We ran RPBE ΔSCF on r2SCAN+rVV10 geometries on an F atom (bonded to C; one of 6 alike) of intact adsorbed hexafluoroacetylacetone (enol) on bare NiSi(010), in the setting Pnma, whose b is the shortest axis (coverage 0.89 per nm²) (remark: its lab check passed, but had no case like this; the thin slab distorts; the surface is metastable, as it has a lower form) and found that its F 1s binding energy (referenced to the Fermi level, calibrated to one measured line) is 687.72 eV.
We ran r2SCAN ΔSCF on r2SCAN+rVV10 geometries on a surface F atom (bonded to Hf of the adsorbate; 0.1 Å above the adsorbate-free surface's top heavy atom) beside reacted HfCl4 (split into Cl3FHf (with F from the slab, on F) and Cl (on Si)) on (111) face of silicon whose topmost atoms each carry a single fluorine atom (coverage 0.87 × 10¹⁴ cm⁻²) (remark: its lab check passed, but had no case like this; an idealized termination; other products may be lower) and found that its F 1s BE (vs. E_vac of the adsorbate-free surface, one-point calibration to experiment) is 691.19 eV.
We ran HSE06 ΔSCF on r2SCAN+rVV10 geometries on an F atom (bonded to B, and to Al of the surface; one of 2 alike) of intact adsorbed BF3 on am-Al2O3 with a surface F concentration of 7.2 at./nm² (coverage 0.90 × 10¹⁴ cm⁻²) (remark: its lab check passed, but had no case like this; one small patch, and a learned potential made the glass; the surface is metastable, as it has a lower form; a bond of the surface opens) and found that its F 1s BE (vs. E_vac of the adsorbate-free surface, one-point calibration to experiment) is 693.46 eV.
When an F atom (bonded to C; one of 6 alike) of intact adsorbed hexafluoroacetylacetone (enol) on O-covered Mo(110) (0.50 ML, threefold sites, 2×1) (coverage 0.89 × 10¹⁴ cm⁻²) is calculated with PBEsol ΔSCF on r2SCAN+rVV10 geometries (remark: its lab check passed, but had no case like this; at best metastable, as a reacted form is lower), the F 1s binding energy (referenced to the Fermi level, calibrated to one measured line) is 687.40 eV.
We ran RPBE ΔSCF on r2SCAN+rVV10 geometries on an F atom (in F4S; bonded to S; F-S 1.62 Å) of reacted SF6 (split into F4S (on Co) and 2 × F (on Co)) on bare Co(0001) (coverage 1.19 per nm²) (remark: its lab check passed, but had no case like this; other products may be lower) and found that its F 1s binding energy (referenced to the Fermi level, calibrated to one measured line) is 686.45 eV.
We ran PBEsol ΔSCF on r2SCAN+rVV10 geometries on an F atom (in C5HF6O2, which has no bond to the surface; bonded to C; one of 6 alike) of reacted hexafluoroacetylacetone (enol) (split into C5HF6O2 (with no bond to the surface) and H (on N)) on (3NH2 + NH3)/AlN(0001) with one adsorbate on each top-layer Al (coverage 1.00 × 10¹⁴ cm⁻²) (remark: its lab check passed, but had no case like this; the slab has an unscreened polarization field; the slab's own field lowers the top's lines by roughly 0.55 eV against the substrate's; other products may be lower) and found that its F 1s BE (vs. E_vac of the adsorbate-free surface, one-point calibration to experiment) is 691.84 eV.
We ran HSE06 ΔSCF on r2SCAN+rVV10 geometries on an F atom (in C2H5F4W; bonded to W; accepting an H bond from O; one of 3 alike) of the adsorbed product of the step O-WF5* + BEt3 → O-WEtF4* + BEt2F (earlier: WF6 binds at O-H and loses F as HF) on SiO2(101) (α-cristobalite, single SiOH: 4.9 nm⁻²) (coverage 0.61 × 10¹⁴ cm⁻²) (remark: its lab check passed, but had no case like this; the product may have lower forms) and found that its F 1s BE (vs. E_vac of the adsorbate-free surface, one-point calibration to experiment) is 691.32 eV.
When an F atom (bonded to B, and to Ru of the surface) of intact adsorbed BF3 on Ru(0001) with one hcp-bound O atom per four top-layer Ru atoms (2×2 periodicity) (coverage 0.99 × 10¹⁴ cm⁻²) is calculated with RPBE ΔSCF on r2SCAN+rVV10 geometries (remark: its lab check passed, but had no case like this), the F 1s binding energy (referenced to the Fermi level, calibrated to one measured line) is 684.83 eV.